Computed values

Sc2HfN3 (space group P-3m1) by r2SCAN => crystal density 7.52 g/cm³, E_compound − E_competing phases 13 meV atom⁻¹, E_coh per atom 6.95 eV/atom, N(EF) 0.17 per eV per atom
Ti2VN3 (space group C2/m) by r2SCAN => crystal density 5.59 g/cm³, E_compound − E_competing phases 20 meV atom⁻¹, E_coh per atom 6.46 eV/atom, N(EF) 0.31 per eV per atom